DFT results

Within DD-PBE0, the N2 interstitial in melt-quenched amorphous InGaZnO4 (quench rate: 3 K/ps) (relative to N2 in the gas phase, Fermi level at the CBM, averaged over positions next to voids) (remark: a learned potential made the glass; not checked against measurements; without dispersion) is found to have an E_f (q = 0) of 1.34 eV.
Within DFT-r2SCAN, a Zn atom (bonded to 4 O; 3.50 Å from the defect) at an O vacancy (charge 0; the missing O was bonded to 3 In; nearest metals In at 1.8 Å, In at 1.9 Å, In at 2.7 Å, Zn at 3.0 Å and Zn at 3.3 Å) in amorphous InZnO_x (In/Zn = 1/1) (remark: not checked against measurements; a learned potential made the glass; with the core hole its sign may differ) is found to have an initial-state ΔBE(Zn 1s) vs. the Zn mean in the defect-free film of 0.30 eV and a Zn 1s binding energy shift in the initial-state approximation, relative to the same atom without the defect of -0.13 eV.
Within r2SCAN+rVV10, polar orthorhombic ZrO2 (space group 29) with a cation-site Ti fraction of 6.25% ((111)-oriented film at +2% epitaxial strain, biaxial, one Zr30Ti2O64 special quasirandom structure, uniform switching through the Pbcm phase, oxygen ions passing through the cation planes) (remark: not checked against measurements) is found to have a ferroelectric switching barrier of 146.8 meV per formula unit, an energy difference between the reversed and initial states at fixed dopant positions of 5.5 meV per formula unit, a Ps = ΔP/2 along the c axis of 74.3 μC cm⁻² and an out-of-plane spontaneous polarization of 42.4 μC cm⁻².
Within transition-state theory on r2SCAN+rVV10, the reaction C6H13S* → C6H13* + S* at a full inhibitor layer of hexanethiol (bound by HexSH → C6H13S* + ½ H2; 6.1 per nm²) on bare Cu(111) slab (cell footprint 1.48 nm²) (remark: this method missed its lab check on layers' densities and losses; the products may lie far above their lowest places) is found to have a log10 of the reverse rate constant in s⁻¹ at 250 °C of 12.0.
Within optB88-vdW//rev-vdW-DF2, the decomposition of HCOOH* to COOH* + H* on the (110) surface of molybdenum precovered with ethylbenzene at 1.7 molecules per square nanometer (1.75 nm² cell, PhEt: ethylbenzene) (remark: not checked against measurements; the search may have missed a lower arrangement of the layer) is found to have a reaction energy at infinite separation of the adsorbed species of -0.49 eV.
interstitial F in the subsurface of Ni/Si-terminated NiSi(111) (axes b < a < c, 1.3 F atoms/nm², most stable site up to 2.15 Å deep) was studied in rev-vdW-DF2 (remark: this method missed its lab check on pure metals; a host atom moved far off its site; metastable, as a structure with a displaced host atom lies lower), where its F absorption energy relative to gas-phase HF − ½ H2 (negative = exothermic) equals 1.85 eV and its energy with respect to surface-adsorbed F equals 3.66 eV.
an isolated pair of neutral F and Rh atoms (lowest electronic state found) was studied in scalar-relativistic r2SCAN, where its energy difference ΔE between the second-lowest and lowest electronic configurations found at a separation of 1.2 Å equals 0.64 eV, its energy difference ΔE between the second-lowest and lowest electronic configurations found at a separation of 1.3 Å equals 0.31 eV, its energy difference ΔE between the second-lowest and lowest electronic configurations found at a separation of 1.4 Å equals 0.07 eV, its energy difference ΔE between the second-lowest and lowest electronic configurations found at a separation of 1.5 Å equals 0.07 eV and its energy difference ΔE between the second-lowest and lowest electronic configurations found at a separation of 1.6 Å equals 0.14 eV.
Within DFT-r2SCAN, an O atom (bonded to 4 In at 2.13 to 2.38 Å) in a-InGaZnO (In:Ga:Zn = 10:1:1) (pristine, quenched model 2) (remark: such values missed their lab check; a learned potential made the glass) is found to have a ¹⁷O QCC (C_Q) of -2.63 MHz and an EFG asymmetry parameter η of 0.58.
Al(N(CH3)2)2Cp adsorbed on Al-terminated θ-CuAl2(001) was studied in rev-vdW-DF2 (remark: this method missed its lab check), where its formation energy relative to gas-phase Al(N(CH3)2)2Cp equals -2.61 eV and its formation energy referenced to solid Al and gas-phase CH4, NH3 and H2 equals 6.62 eV.
Within HSE06 ΔSCF on r2SCAN geometries, the point defect Re_i in diamond cubic elemental silicon (#227) (charge +1, atom: Si with 4 Si at 2.34 to 2.40 Å and 1 Re at 2.43 Å, 2.4 Å from the defect) (remark: such values missed their lab check; one k-point can split like atoms by about 0.3 eV; the frozen core may make Si's shifts 10 to 20% too large) is found to have a Si 2p XPS chemical shift relative to the defect-free host of 0.75 eV.
Within RPBE, P substituting for Ru at the coincidence interface of RuAl(110) with Si-terminated 3C-SiC(111) (area per solute 1.64 nm², supercell with 13:20 surface cells, rotation angle 16.1°, in-plane strains in SiC of 0.8% and -1.3%) (remark: the same calculation in r2SCAN missed its lab check; an idealized interface, with no sites tried inside the SiC) is found to have a solute-induced change in the work of separation per solute atom in the Rice-Wang model, solute on the RuAl side after fracture (negative = embrittling) of -0.99 eV.
the (212) twin boundary in monoclinic HfO2 was studied in DFT-HSE06 (remark: not checked against measurements), where its interfacial work of separation equals 1.48 J m-2.